{"compound": "amorphous InGaZnO4 of low density (4.75 g/cm³)", "system": "O atom (bonded to 1 In and 2 Ga; 3.46 Å from the defect) at an O vacancy holding one H (charge -1; as H on metal; the missing O was bonded to 2 In and 1 Ga; nearest metals Ga at 1.7 Å, In at 2.6 Å, Ga at 3.2 Å, Zn at 3.3 Å and In at 3.5 Å)", "method": "DFT (r2SCAN)", "remark": "not checked against measurements; a learned potential made the glass; it may ionize in a larger cell; metals trap two of the electrons, and in HSE06 such forms are almost never as stable as charge +1; without the cell's charged background, about 0.2 eV higher per unit of positive charge; with the core hole its sign may differ", "initial-state O 1s core-level shift (CLS) from the mean O binding energy in the defect-free film [eV]": -0.68, "initial-state chemical shift of the O 1s XPS binding energy from the same atom's defect-free value [eV]": -0.75}